First-principles data

With DFT-r2SCAN, we obtain for Au₂NiSc [I-4m2] an ε1 at 633 nm of 4.7 and an imaginary permittivity ε″ at 633 nm of 28.
Calculations on CuCoYSi₂ [I-4m2] with DFT-r2SCAN yield an ε1 at 633 nm of -2.5 and an imaginary permittivity ε″ at 633 nm of 18.
Calculations on YPdAgSi2 [I-4m2] with DFT-r2SCAN yield an ε1 at 633 nm of -1.9 and an imaginary permittivity ε″ at 633 nm of 14.
Calculations on NbW2Mo [Immm] with DFT-r2SCAN yield an ε1 at 633 nm of -1.8 and an imaginary permittivity ε″ at 633 nm of 25.